hexagonal Ti3C2Bi [P6_3/mmc] by r²SCAN => net magnetic moment 0.00 μB/atom
Zn15SnS16 [P3m1] by r2SCANh => net magnetic moment 0.00 μB/atom
hexagonal SrPdO3 [P6_3cm] by r2SCAN+rVV10 => net magnetic moment 0.00 μB/atom
tetragonal Hf6Ga3Ge5Si2Te2 [I-4m2] by r2SCAN+rVV10 => net magnetic moment 0.00 μB/atom
monoclinic Na2Fe3O6 [C2/m] by r2SCAN+U+rVV10 (remark: the magnetic order is undecided) => net magnetic moment 0.36 μB/atom
Ca2BiAt [P63/mmc] by r2SCAN+rVV10 => net magnetic moment 0.00 μB/atom
OsBe5 [F-43m] by r²SCAN => net magnetic moment 0.00 μB/atom
hexagonal YScZrPbB3N [P-6m2] by PBEsol => net magnetic moment 0.00 μB/atom
monoclinic RbY4TaO9 [P2_1/m] by r2SCAN+rVV10 => net magnetic moment 0.00 μB/atom
triclinic BeAl2SiO6 [P-1] by r²SCAN => net magnetic moment 0.00 μB/atom
monoclinic Ag5Au2In5(SO4)12 [P2/m] by HSE06 => net magnetic moment 0.00 μB/atom
KHf3Ti6Sn2Bi3 [C2/m] by r²SCAN => net magnetic moment 0.00 μB/atom
monoclinic La2Si2O7 [P2_1/c] by HSE06 => net magnetic moment 0.00 μB/atom
tetragonal Y2Ta2O5N2 [I4_1/amd] by r²SCAN => net magnetic moment 0.00 μB/atom
rhombohedral Ba3Te2O9 [R-3c] by HSE06 => net magnetic moment 0.00 μB/atom
tetragonal ZnGeP2 [I-4] by r²SCAN => net magnetic moment 0.00 μB/atom
WNi10Cu6Al [Pmm2] by r²SCAN (remark: the magnetic order is undecided) => net magnetic moment 0.09 μB/atom
tetragonal Mo4ZnSnB4 [I-42m] by r²SCAN => net magnetic moment 0.00 μB/atom
cubic TiW2Al [Fm-3m] by PBEsol => net magnetic moment 0.00 μB/atom
tetragonal Li2La3C [I4/mmm] by r²SCAN (remark: the magnetic order is undecided) => net magnetic moment 0.19 μB/atom
Au by r2SCAN+rVV10 => net magnetic moment 0.00 μB/atom
tetragonal Ba6Sb(BO3)3 [I4/mcm] by HSE06 => net magnetic moment 0.00 μB/atom
rhombohedral ScInTe2 [R-3m] by r2SCAN+rVV10 => net magnetic moment 0.00 μB/atom
trigonal Al2TiSe4 [P-3m1] by r2SCAN+rVV10 (remark: the magnetic order is undecided) => net magnetic moment 0.00 μB/atom